Computed values

HSE06@PBE predicts that Ca2NH (#164) ([11-20]–[1-100] shear strain: +4.5%) has a computed minimum direct band gap of 2.681 eV.
In experiments on La2PdO4 (I4/mmm) at ambient pressure, a = 4.055, c = 12.62 Å (powder) and the density is 7.177 g/cm³ (powder, X-ray). r2SCAN meta-GGA predicts that T′-La2PdO4 (at 6 GPa) has a lattice constant a of 4.026 Å, a unit-cell edge length c of 12.30 Å, a ρ of 7.468 g/cc, an average nearest-neighbor distance ⟨dNN⟩ of 2.212 Å, a distance from lanthanum to the closest atom in its first coordination shell of 2.361 Å and a longest La–neighbour distance in the first coordination sphere of 2.361 Å.
SevenNet-l3i5 (machine-learned potential) gives ordered Ba0.5Sr0.5Hf0.5Ti0.5O3 (#216) a cell volume per atom of 13.6 Å^3/atom.
revPBE predicts that LaHg2 (#191) ((0001) plane strained biaxially by -3%, remaining dimensions unchanged) has a DOS within ~0.2 eV of EF of 0.776 states/eV per atom and a mean carrier speed at the Fermi energy of 4.851 10⁵ m/s.
DFT (PBEsol) gives Cu2Cd3P10 (#160) (-1% uniaxial deformation along [1-100]) an average lateral strain of 0.264 %.
DFT (PBEsol) predicts that HfNi6Ge3Si3 (#187) (under biaxial strain of -1.5% in the (0001) plane) has a lattice constant a of 4.891 Å, a unit-cell edge length c of 7.725 Å, a ρ of 8.640 g/cc, an average nearest-neighbor distance ⟨dNN⟩ of 2.408 Å, a distance from silicon to the closest atom in its first coordination shell of 2.368 Å and a longest Si–neighbour distance in the first coordination sphere of 2.642 Å.
PET-MAD-S 1.6 (machine-learned potential) gives Pt7PdGeSi7 (#6) (under biaxial strain of +3% in the (001) plane) an energy relative to the unstrained structure of 17.39 meV/atom and a ⟨σ∥⟩ (tension positive) of 5.632 GPa.
DFT (PBE) gives α-LiFeO2-type LiInO2 (under biaxial strain of -1.2% in the (001) plane) (remark: without LO-TO splitting) a highest optical phonon frequency at Γ of 564 cm-1.
PET-MAD-S 1.6 (machine-learned potential) predicts that 4H-ZnS (P63mc) (+0.75% biaxial strain in the (0001) plane) has an energy relative to the unstrained structure of 1.040 meV/atom and a ⟨σ∥⟩ (tension positive) of 1.124 GPa.
PBE0@PBE gives MoOS (#216) ([001]–[110] shear strain: +5.4%) a net magnetization of 0.67 μB/atom.
vdW-DF-C09 predicts that BaSnP2O8 (#12) ([010] axis strained by -4.5%, remaining dimensions unchanged) (remark: doubtful) has a hole effective mass (harmonic mean over directions) of 1.808 mₑ.
PET-OMat-S (machine-learned potential) predicts that CoNiCu (#156) has a lowest optical-branch frequency at the BZ center (negative for an imaginary mode) of 108.0 cm-1.
HSEsol gives alpha-TiNBr (Pmmn) (-1.5% biaxial strain in the (001) plane) a computed minimum direct band gap of 1.575 eV.
DFT (PBEsol) predicts that ordered Ge0.25Si0.75 (#187) (under biaxial strain of +0.75% in the (11-20) plane) has a lowest optical-branch frequency at the BZ center (negative for an imaginary mode) of 65.60 cm-1.
HSEsol predicts that ordered Mg0.75Zn0.25O (#65) has a computed Eg of 5.15 eV.
r2SCAN meta-GGA gives a 2D sheet of ordered Al0.5Ga0.5PS3 an E_vac − E_VBM of 5.26 eV.